DFT results

Task: estimate the r²SCAN result for tetragonal LuMn2Ge2 [I4/mmm].
Answer: V/N 18 Å3/atom

Task: estimate the GGA-PBEsol result for triclinic Ca16Zr15WO48 [P-1] (remark: the magnetic order is undecided).
Answer: net magnetic moment μ 0.0 μB per atom

Q: What does revTPSS give for triclinic AlGe [P-1]?
A: The net magnetic moment μ is 0.0 μB per atom.

Q: What does r²SCAN+rVV10 give for monoclinic Cu2ZnSnTeSe3 [Cm]?
A: The Wulff shape elongation is 1.02, the flatness of the crystal's equilibrium form is 1.14, the largest {hkl} Wulff area fraction is 18 %, the area-weighted mean surface energy from the Wulff construction is 0.53 J/m², the formation energy of a 5 nm nanoparticle is -0.293 eV atom⁻¹ and the equilibrium crystal shape (ECS) sphericity Ψ is 0.948.

Q: What does r²SCAN+rVV10 give for LiN2 [P63/mmc]?
A: The net magnetic moment μ is 0.0 μB per atom.

Q: What does r²SCAN give for monoclinic V2Cu [P21/m]?
A: The formation energy from the elements is 0.0 eV atom⁻¹.

Task: estimate the r²SCAN result for rhombohedral PrAgGa2 [R-3m] (remark: 4f moments left out).
Answer: net magnetic moment μ 0.0 μB per atom

Task: estimate the r²SCAN result for B2 FeRh (110) [Pm-3m].
Answer: WF 4.8 eV